First-principles data

[DD-PBE0] molybdenum diselenide (MoSe₂) [P-6m2], under an applied pressure of 2 GPa: calculated band gap = 1.2 eV [experiment: MoSe2 (P63/mmc): band gap = 1.1 eV (n-type)]
[HSE06+D3] AlGaS₂Se [Cmc2₁], +0.8% (010) biaxial strain: volume = 21 Å³ per atom